| Compound | Symmetry | System | Theory | Least direct gap by G0W0 from r2SCAN [eV] | Excess of the least direct gap over the band gap by G0W0 from r2SCAN [eV] |
|---|---|---|---|---|---|
| K2Mo2O7 | C2/c | start: r²SCAN | G₀W₀@r2SCAN | 7.23 | 0.00 |